compound  symmetry  case  method  remark  result
MoAl3  No. 69  -  BLYP  -  density of states within about 0.4 eV of the Fermi level 0.722 states/eV per atom
HgTlF6  P-1  -  r2SCAN+D3(BJ)  -  volume 15.4 Å³ per atom
SiGe5P6  Cm  -  r2SCAN+D3(BJ)  -  mean distance from Si to its 4 nearest neighbours 2.295 Å; mean distance from Ge to its 4 nearest neighbours 2.358 Å
ScIn3O6  No. 187  -  r2SCAN meta-GGA  -  mean electron effective mass 0.25 electron masses
PdAu2Sn4  R-3m  +1% uniaxial strain along [0001]  HISS+SOC  -  calculated band gap 0.00 eV
Na6S2Se  No. 139  -  r2SCAN meta-GGA  -  mean electron effective mass 0.30 electron masses
B2NP  No. 31  -  optPBE-vdW  -  mean electron effective mass 0.67 electron masses
Nb2Zn  No. 140  -  PET-OMat-S (machine-learned potential)  -  bulk modulus 152 GPa
InGa2Sb3  No. 119  -  r2SCAN meta-GGA  -  formation energy -0.22 eV per atom
CsLiZnO2  No. 156  -  MACE-MPA-0 (machine-learned potential)  -  shear modulus (Hill average) 32.49 GPa; Young's modulus (Hill average) 82.26 GPa; elastic constant C11 107.5 GPa; elastic constant C12 36.33 GPa; elastic constant C13 28.29 GPa; elastic constant C33 127.0 GPa
K4Cu4SeS3  No. 44  -  HSE06 hybrid DFT  -  mean distance from S to its 3 nearest neighbours 2.320 Å
SrWF6  No. 149  -  PET-OMat-S (machine-learned potential)  -  shear modulus (Hill average) 10.59 GPa; Young's modulus (Hill average) 28.03 GPa; elastic constant C11 29.25 GPa; elastic constant C12 19.36 GPa; elastic constant C13 27.38 GPa; elastic constant C33 55.67 GPa
LiGaTe2  No. 156  -  revTPSS  doubtful  density of states within about 0.2 eV of the Fermi level 0.300 states/eV per atom
antiperovskite Sc3InN  -  -2.4% uniaxial strain parallel to [110]  HISS  without LO-TO splitting  highest zone-center phonon frequency 515 cm⁻¹
Cd5HgSTe5  No. 156  -  PET-OMat-S (machine-learned potential)  -  shear modulus (Hill average) 13.49 GPa; Young's modulus (Hill average) 35.97 GPa; elastic constant C11 54.96 GPa; elastic constant C12 29.68 GPa; elastic constant C13 22.76 GPa; elastic constant C33 62.57 GPa
Ca5MgTe6  No. 157  -  r2SCAN meta-GGA  -  hole mass (harmonic mean over directions) 0.375 m_e; highest zone-centre vibration of the computed cell 207.7 cm⁻¹
Zr3CuPd2Al3  P-62m  -  optB88-vdW  -  volume 17.4 Å³ per atom
alpha-RbN3  No. 140  -  r2SCAN+D3(BJ)-ATM  -  static dielectric constant 5.0
Si3GeC6  No. 8  -  HSE06 hybrid DFT  -  formation energy 0.74 eV per atom
InAlO3  No. 160  -  DD-PBE0  -  calculated smallest direct gap 4.848 eV
LaYPt2  No. 38  biaxial ε∥ = +0.8%, (001) plane  MACE-MPA-0 (machine-learned potential)  -  volume 24.2 Å³ per atom
SrAlO3  No. 221  -  HSE06 hybrid DFT  without LO-TO splitting  highest zone-center phonon frequency 625 cm⁻¹
RbK2YI6  No. 148  -  GGA-PBEsol  -  volume 48.1 Å³ per atom
Mg2STe  No. 160  -  WC  doubtful: it includes the strain energy of another functional's geometry  energy relative to the P3m1 structure 7.83 meV/atom
MoWN2  P-6m2  on the lattice of ZrWN2  r2SCAN+SOC  -  density of states within about 0.2 eV of the Fermi level 0.756 states/eV per atom; mean Fermi velocity 4.056 10⁵ m/s
BaPt2As  No. 122  at 1 GPa  GGA-PBEsol  doubtful  density of states within about 0.2 eV of the Fermi level 0.320 states/eV per atom
SrMgAgSi2  No. 119  -  GGA-PBEsol  -  resistivity at 300 K 10.4 μΩ cm
NaGaSiO4  No. 82  -  r2SCAN meta-GGA  -  density 3.256 g/cm³; mean distance to the nearest neighbour 1.766 Å; lattice constant a 4.958 Å; lattice constant c 7.668 Å; mean distance from the Si site to its 4 nearest neighbours 1.633 Å
V5Mo2  R-3m  on the lattice of Nb5Mo2  HSE06 hybrid DFT  -  calculated band gap 0.00 eV
SrLi2GeS2Se2  No. 5  biaxial ε∥ = -1%, (001) plane  rev-vdW-DF2  -  volume 22.4 Å³ per atom
Rb2K2BeAs2  R-3m  -  HISS  -  bulk modulus 16 GPa
rhombohedral ScCuO2  -  under biaxial strain of +1.5% in the (11-20) plane, other dimensions fixed  optB88-vdW  -  energy relative to the unstrained cell 6.035 meV/atom; mean in-plane stress, positive in tension 5.353 GPa